{"formula": "Y3Mg3RhCuAu", "sg": "P-6, hexagonal", "xc": "r²SCAN", "mean Bader charge (Y) [e]": 1.56, "mean Bader charge (Mg) [e]": 1.31, "mean Bader charge (Rh) [e]": -3.05, "mean Bader charge (Cu) [e]": -3.00, "mean Bader charge (Au) [e]": -2.55}
{"formula": "Zn7P10", "sg": "Fdd2", "xc": "r²SCAN", "mean electron effective mass [electron masses]": 0.52}